bare (111)-oriented rhodium surface, ordered monolayer of the phosphonic acid C12H27O3P (R-PO(OH)2 → RPO3* + H2, R = dodecyl), 3.22 molecules per nm², 1 per cell
functional: rev-vdW-DF2
gauche defect count of the molecular tails: 0 per cell
mean molecule–substrate bond count: 3 per molecule
mean bonding distance between oxygen in the molecule and rhodium in the surface: 2.05 Å

HfO2, recoiling O atom, monoclinic baddeleyite structure, axes a < b < c, β = 99°, bonded to 4 Hf, 192-atom cell at 0 K, kicked about 3° off the line of one of its bonds, away from that neighbour, 43° from pointing at a bonded neighbour, 129° from the c axis, on a line that passes 0.9 Å from the O atom 3.7 Å ahead
functional: r2SCAN molecular dynamics
highest kinetic energy reached by any atom except the primary knock-on atom after a recoil of 32.6 eV: 3.2 eV
highest kinetic energy reached by any atom except the primary knock-on atom after a recoil of 35.7 eV: 3.6 eV

gaseous OsOF, name: fluorooxoosmium
functional: binary-encounter-Bethe (BEB) theory on G0W0 levels//ωB97X-D3(BJ)
remark: not checked against measurements
electron-impact total ionization cross section (TICS) at 10 eV: 0.0913 Å²
electron-impact total ionization cross section (TICS) at 12 eV: 0.654 Å²
electron-impact total ionization cross section (TICS) at 15 eV: 1.50 Å²
electron-impact total ionization cross section (TICS) at 20 eV: 3.24 Å²
electron-impact total ionization cross section (TICS) at 30 eV: 5.69 Å²
electron-impact total ionization cross section (TICS) at 50 eV: 7.79 Å²

interstitial hydrogen in amorphous indium silicon zinc oxide (In:Si:Zn = 3:1:2), 145-atom sample no. 1
functional: r2SCAN
remark: a learned potential made the glass; not checked against measurements; the RPA puts such levels lower in energy
level depth EC − ε(+1/-1) with each charge at its own most stable site (charge -1 limited to the hydride form): -1.15 eV
energy of the conduction band minimum relative to the (+1/-1) transition level, between each charge state's most favourable site: -0.97 eV

OH/4H-SiC(0001) (1 ML, Si on-top sites), band of the Si-O stretch of O bonded to Hf and Si (one mode per cell) at the reacting site after the step O-H* + Hf(NMe2)4 → O-Hf(NMe2)3* + HNMe2, 1.0 nm² cell
functional: rev-vdW-DF2
remark: an idealized termination; the product may have lower forms
average interatomic distance in the bonds that stretch: 1.622 Å

zinc-blende InP in F-43m, P on In's site next to a vacancy of In, charge 0, spin 1/2, about Cs symmetry, nucleus: In with 4 P at 2.51 to 2.73 Å, 6.27 Å from the atom with the most spin, mean of 2 alike
functional: r2SCAN on HSE06 geometries
remark: a lower, rearranged state exists
spin-up minus spin-down electron count in the atom's Voronoi cell: 0.008 electrons

incorporated water (one molecule, as H2O or two hydroxyls) in low-density InGaZnO4 glass (ρ = 5.53 g·cm⁻³), at a site beside a void where it rests at charge 0 as two hydroxyls, with O bonded to Zn at 1.96 Å, Zn at 2.00 Å, Zn at 2.02 Å, and O bonded to Zn at 2.00 Å, In at 2.11 Å, Fermi level at the conduction band minimum, against water vapour
functional: HSE06 (relaxed in HSE06)
remark: a learned potential made the glass; not checked against measurements, and a related check on crystals missed; without dispersion; one site in one model; includes a lasting rearrangement of the glass
E^f (q = 0): -1.71 eV

diffusion of the Ru self-interstitial along the coincidence interface of RuAl(110) with N-terminated TiN(111), matched at 13:21 surface cells, rotated by 11.3°, TiN strained by 1.7% and -1.2%
functional: r2SCAN
remark: this method missed its lab check; an idealized interface; metastable, as the host can rebuild around the defect
migration barrier Em, [001] direction: 1.50 eV
migration barrier Em, [1-10] direction: 1.50 eV
lowest-direction migration energy relative to bulk: 1.42 eV
migration barrier in the easiest direction minus the bulk's, plus the segregation energy: 0.20 eV

the reaction Si3H8* → SiH3SiH2SiH2* + H* on Si-terminated C54-TiSi2(111) precovered with 3.9 (Cp) per nm², 1.82 nm² cell
functional: optB88-vdW//rev-vdW-DF2
remark: the same calculation in rev-vdW-DF2 missed its lab check on clean surfaces' barriers; the layer has a lower arrangement that the search missed; the barrier may be too high, as the path starts above the reactants' lowest state; the barrier may be too low, as DFT didn't follow the whole path
apparent activation energy relative to the gas-phase reactant: 1.16 eV

Mg/Ti co-substituted AlN in the layered hexagonal phase, kept flat, with cation-site fractions of 16.7% and 16.7%, respectively, clamped to the wurtzite phase's (0001) plane at -3% biaxial strain, one quasi-random Al32Mg8Ti8N48 cell
functional: r2SCAN+rVV10
mean Bader charge on Al atoms: 2.52 e
mean Bader charge on Mg atoms: 1.69 e
mean Bader charge on Ti atoms: 2.02 e
mean Bader charge on N atoms: -2.30 e

α-GaN, complex of tin at the gallium position and boron at the gallium position (Sn_Ga–B_Ga), charge +1, C1 symmetry, local vibrational mode: the 4th highest of 7, mainly a stretch of N-B, in a phonon gap
functional: r2SCAN
remark: its lab check passed, but had no case like this
harmonic frequency ω: 510 1/cm
harmonic local-mode frequency with boron-10 substituted for the defect's boron-11 atom: 515 1/cm
harmonic LVM frequency for ¹⁵N instead of ¹⁴N at one nitrogen located 1.70 Å from the defect boron: 503 1/cm

cleavage of the Si–O bond in Si(OSiH3)2(CH3)-OSiH3, a molecular model of low-k organosilicate glass, by aqueous HF + H3O⁺, 3 further explicit waters, etchant at 1 mol/L, its parts already together, a second alternative to the lowest path found, associative path
functional: r2SCAN-D4/SMD//B3LYP-D4
remark: this method missed its lab check
effective activation Gibbs energy at 25 °C (maximum rise above the lowest preceding minimum, reactants included): 85.8 kJ/mol

Ge-I, complex of oxygen in an interstitial position and a substitutional silicon impurity (O_i–Si_Ge), at the measured lattice, charge 0, Cs symmetry, local vibrational mode: the 2nd highest of 4
functional: HSE06
harmonic vibrational frequency (64-site supercell, single k-point): 496 1/cm

P-doped amorphous SiO2 (PSG) with eight Si atoms for every P atom (simulation cell Si32P4O74), reaction Si-O + CH3OH → Si-OCH3 + H-O of one molecule with one Si-O bond, at one 1.63 Å bond picked for a low transition state and for a low product, with the attacked Si bonded to 4 O, and the leaving O to 2 Si at an angle of 126° to the bond
functional: r2SCAN+rVV10
remark: the glass is a bond-switching model
zero-point energy correction to the pre-reaction complex energy (relative to the free gas and the empty glass): 0.05 eV
zero-point correction to ETS, with the free gas and the empty glass as reference: -0.03 eV
zero-point energy correction to the reaction energy (relative to the free gas and the empty glass): 0.08 eV

Si/Ce co-doped tetragonal HfO2 (P42/nmc) with 3.12% Si and 3.12% Ce on the cation sites, stress-free, one quasi-random Hf30SiCeO64 cell
functional: PBEsol
remark: the same calculation in r2SCAN+rVV10 missed its lab check; the tetragonal cell is distorted, and is tetragonal only on average
relative energy with respect to the ferroelectric Pca2_1 phase: 7.9 meV per formula unit

bare Si(111), with adatoms and rest atoms (2×2), surface Si atom (bonded to 5 Si; 1.1 Å below the adsorbate-free surface's top heavy atom) beside reacted AlMe3 (split into C2H6Al (on Si) and CH3 (on Si)), coverage 0.65 per nm²
functional: PBEsol ΔSCF on r2SCAN+rVV10 geometries
remark: its lab check passed, but had no case like this; the real surface's full reconstruction is left out; other products may be lower
Si 2p3/2 binding energy (referenced to the vacuum level of the adsorbate-free surface, calibrated to one measured line): 104.72 eV
Si 2p3/2 relative binding energy (substrate line set to zero): 0.49 eV

Co in P63/mmc, substrate-free layer, 1.19 nm thick, parallel to the (0001) plane, 6 atomic layers, with 9.6 H atoms/nm² adsorbed in an ordered layer on the top face, 300 K, current along [1-100]
functional: PBEsol
remark: not checked against measurements
width-normalized ballistic conductance: 17.0 G₀/nm
ballistic conductance per unit cross-sectional area: 1.11 ×10¹⁵ S/m²
specific ballistic conductance (G/A) divided by its bulk value: 1.02
conductivity relative to bulk at the same constant relaxation time: 0.956
majority-spin fraction of the ballistic conductance: 44 %

theta-Al2O3 in C2/m, N on O's site next to a vacancy of Al, charge +3, spin 1/2, on the Al site with 4 O at a mean 1.77 Å and the O site with 3 Al at a mean 1.83 Å, about Cs symmetry, nucleus: Al with 6 O at 1.82 to 2.17 Å, 3.08 Å from the atom with the most spin
functional: HSE06
²⁷Al CQ: 4.65 MHz
η_EFG: 0.77
spin-up minus spin-down electron count in the atom's Voronoi cell: 0.003 electrons
net s-electron spin within the atom's projector augmented-wave sphere: 0.001 electrons
l = 1 component of the spin population in the atom's PAW sphere: 0.001 electrons
d-orbital spin population in the atom's PAW sphere: 0.001 electrons

amorphous Si3N4 with 4.3 NH2/nm² and 4.3 NH/nm², band of the symmetric N-H stretch of weakly hydrogen-bonded NH2 bonded to Si (one mode per cell) at the reacting site after the step N-H* + Hf(NMe2)4 → N-Hf(NMe2)3* + HNMe2, 1.2 nm² cell
functional: rev-vdW-DF2
remark: not checked against measurements; one small patch, and a learned potential made the glass; the product may have lower forms
out-of-plane IR intensity per cell: 1.3 km/mol

gaseous GeH3Cl, name: chlorogermane
functional: binary-encounter-Bethe (BEB) theory on G0W0 levels//ωB97X-D3(BJ)
remark: not checked against measurements
electron-impact total ionization cross section (TICS) at 12 eV: 0.0975 Å²
electron-impact total ionization cross section (TICS) at 15 eV: 1.18 Å²
electron-impact total ionization cross section (TICS) at 20 eV: 3.33 Å²
electron-impact total ionization cross section (TICS) at 30 eV: 6.14 Å²
electron-impact total ionization cross section (TICS) at 50 eV: 8.01 Å²
electron-impact total ionization cross section (TICS) at 70 eV: 8.15 Å²

Y2Si2O7 (amorphous), one Kr atom, at one cell's lowest site, centred 2 Å from the nearest atom of the undisturbed glass, closest contact Kr to O 2.89 Å, at rest
functional: r2SCAN+rVV10
remark: a learned potential made the glass; bonds of the glass change
Bader charge on Kr: 0.00 e
displacement of the most displaced atom of the amorphous host: 2.03 Å
glass deformation energy E_def: 0.82 eV
residual network strain energy once the penetrant is removed: 0.16 eV

amorphous multicomponent oxide with In, Ga and Zn cations in a mole ratio of 3:1:1, O atom (bonded to 3 In and 1 Ga; 3.29 Å from the defect) at an O vacancy (charge +2; the missing O was bonded to 2 In and 1 Ga; nearest metals Ga at 2.1 Å, In at 2.2 Å, In at 2.3 Å, In at 3.2 Å and Zn at 3.3 Å)
functional: r2SCAN
remark: not checked against measurements; a learned potential made the glass; includes a lasting rearrangement of the glass; without the cell's charged background, about 0.2 eV higher per unit of positive charge; with the core hole its sign may differ
initial-state contribution to the O 1s binding energy shift from the average over O atoms in the defect-free film: 0.36 eV
initial-state chemical shift of the O 1s XPS binding energy from the same atom's defect-free value: 0.13 eV

amorphous indium-zinc oxide (1:3 In:Zn), In atom (bonded to 6 O; 3.78 Å from the defect) at an O vacancy (charge +2; the missing O was bonded to 1 In and 3 Zn; nearest metals Zn at 2.2 Å, Zn at 2.4 Å, Zn at 2.4 Å, In at 2.6 Å and Zn at 3.1 Å)
functional: LAK on r2SCAN geometries
remark: such values missed their lab check, which had only other elements; a learned potential made the glass
C_Q(¹¹⁵In): 205 MHz

wurtzite AlN in P63mc, complex of magnesium at the aluminum position and magnesium at the aluminum position (Mg_Al–Mg_Al), charge 0, spin 1, about Cs symmetry, nucleus: Al with 4 N at 1.89 to 1.90 Å, 5.76 Å from the atom with the most spin
functional: r2SCAN on HSE06 geometries
²⁷Al CQ: 1.32 MHz
spin-up minus spin-down electron count in the atom's Voronoi cell: -0.004 electrons

distorted form of the adsorbate-free c-TaN(100) surface, C atom (bonded to 2 H and 2 C; 3.0 Å above the adsorbate-free surface's top heavy atom) of intact adsorbed BuSH, coverage 0.65 per nm²
functional: r2SCAN ΔSCF on r2SCAN+rVV10 geometries
remark: not checked against measurements; the thin slab distorts; the surface is metastable, as it has a lower form; the slab is probably too thin, so it may be 0.4 eV off; the hole is probably overscreened in this small cell
core-level C 1s binding-energy shift (relative to C bonded to 2 H and 2 C in gaseous BuSH, 1.52 and 1.53 Å from its heavy neighbours, after adding the adsorbate-free surface's work function): -1.24 eV
final-state (screening) part of the C 1s shift (relative to C bonded to 2 H and 2 C in gaseous BuSH, 1.52 and 1.53 Å from its heavy neighbours, after adding the adsorbate-free surface's work function): -1.96 eV

reaction MoCp(CO)2(NO)* → Mo(CO)2(NO)* + (Cp)* on Mo(110) precovered with 6.8 O per nm², 1.75 nm² cell
functional: rev-vdW-DF2
remark: this method missed its lab check on clean surfaces' barriers; DFT didn't follow the whole path; the saddle is mainly another motion than the bond's breaking; the clean surface's value is doubtful
coverage-induced shift of the transition-state energy from its clean-surface value, both relative to the gas phase: 1.44 eV

rock-salt AlN co-doped with 12.5 at.% Ga and 12.5 at.% Y (cation basis), stress-free, one quasi-random Al36Ga6Y6N48 cell
functional: r2SCAN
remark: the same calculation in r2SCAN+rVV10 missed its lab check
energy above the wurtzite phase: 434.3 meV per formula unit

β-Ga2O3 in C2/m, complex of nitrogen at the oxygen position and lithium at the gallium position (N_O–Li_Ga), charge +1, spin 1, on the Ga site with 4 O at a mean 1.84 Å and the O site with 3 Ga at a mean 1.91 Å, about C1 symmetry, nucleus: Ga with 4 O at 1.83 to 1.85 Å, 3.99 Å from the atom with the most spin
functional: PBEsol on HSE06 geometries
⁶⁹Ga quadrupolar coupling constant CQ: 16.6 MHz
spin-up minus spin-down electron count in the atom's Voronoi cell: 0.003 electrons

aqueous-phase attack of the HF2⁻ ion that cleaves the Si–N bond of SiF3-NHSiH3 (a cluster representing silicon nitride), 2 further explicit waters, etchant at 1 mol/L, associative path
functional: ωB97M-V/SMD//B3LYP-D4
remark: this method missed its lab check; the change with temperature is unreliable; a deeper minimum may come first, from which it would be higher; ωB97M-V's Si-N barriers are far below those from measured etch rates
effective activation Gibbs energy at 80 °C (maximum rise above the lowest preceding minimum, reactants included): 29.3 kJ/mol
lg(k/s⁻¹) per bond from Eyring theory at 80 °C and c(etchant) = 1 mol/L: 8.5

fluorinated w-ZnO(10-10), 11.9 F nm⁻², surface Zn atom (bonded to O and 2 F, and to O of the adsorbate; 0.9 Å below the adsorbate-free surface's top heavy atom; one of 2 alike) beside reacted acetylacetone (enol) (split into C5H7O2 (on Zn) and H (on O)), coverage 0.75 per nm²
functional: r2SCAN ΔSCF on r2SCAN+rVV10 geometries
remark: its lab check passed, but had no case like this; the surface is metastable, as it has a lower form; its calibration, in a metal, may not carry over; other products may be lower
Zn 2p3/2 binding energy (referenced to the vacuum level of the adsorbate-free surface, calibrated to one measured line): 1027.88 eV

Mn_Co at the Si-terminated CoSi2(111)/Ru(0001) coincidence interface, substituting on the most open Co site, one solute atom per 0.86 nm², matched at 7:13 surface cells, rotated by 5.2°, Ru strained by 2% and 2%
functional: r2SCAN
remark: not checked against measurements; an idealized interface, with no sites tried inside the Ru
segregation energy relative to a substitutional site in bulk CoSi2 (negative = favorable segregation): -1.07 eV

hafnium-doped wurtzite Al0.75Sc0.25N (6.25% of the cation sites) with 2.08% compensating cation vacancies, (0001) film at -1% biaxial strain, one quasi-random Al32Sc12Hf3N48 cell
functional: r2SCAN+rVV10
remark: the same calculation in HSE06 missed its lab check
theoretical Eg (counting any defect levels): 2.86 eV